Computed values

Task: estimate the DFT-r2SCAN result for Ca2YPaO6 (R3, no. 146).
Answer: formation enthalpy -3.65 eV per atom

Q: What does DFT-r2SCAN give for V2Mn4GeSi (P4/mmm)?
A: The formation enthalpy is -0.30 eV per atom.

Q: What does DFT-r2SCAN give for CsBeVO4 (Pnma, no. 62)?
A: The formation enthalpy is -2.69 eV per atom.

Q: What does DFT-r2SCAN give for lithium strontium germanate (P3_121, no. 152)?
A: The formation enthalpy is -2.44 eV per atom.

Task: estimate the DFT-r2SCAN result for Sr2ZnGaN (P2_1/m, no. 11).
Answer: formation enthalpy -0.52 eV per atom

Q: What does DFT-r2SCAN give for Sc3Hf3MnSb2 (P-62m, no. 189)?
A: The formation enthalpy is -0.55 eV per atom.

Q: What does DFT-r2SCAN give for ZrGaSb (Fdd2, no. 43)?
A: The formation enthalpy is -0.56 eV per atom.

Q: What does DFT-r2SCAN give for sodium orthothiosilicate (P-42_1c, no. 114)?
A: The formation enthalpy is -1.26 eV per atom.

Task: estimate the DFT-r2SCAN result for Ba2Rh4SnSb3 (P-4m2, no. 115).
Answer: formation enthalpy -0.75 eV per atom

Q: What does DFT-r2SCAN give for Ca4MgZn3 (R-3m, no. 166)?
A: The formation enthalpy is -0.18 eV per atom.

Q: What does DFT-r2SCAN give for CoPd2Pt9 (P4/mmm, no. 123)?
A: The formation enthalpy is -0.07 eV per atom.

Task: estimate the r2SCAN+rVV10 result for gallium(III) sulfide (Cmc2_1, no. 36).
Answer: formation enthalpy -0.75 eV per atom
In experiments on Ga2S3 (Cc), the formation enthalpy is -516.3 kJ/mol (298 K).

Task: estimate the r2SCAN+U result for SrFe2(SO3)4 (P2/m, no. 10).
Answer: formation enthalpy -1.68 eV per atom

Task: estimate the DFT-r2SCAN result for CoRh2Pt9 (P4/mmm, no. 123).
Answer: formation enthalpy -0.06 eV per atom

Task: estimate the DFT-r2SCAN result for Cu2InF8 (C2/m).
Answer: formation enthalpy -2.08 eV per atom

Task: estimate the DFT-r2SCAN result for BaCuSi (P2_13, no. 198).
Answer: formation enthalpy -0.35 eV per atom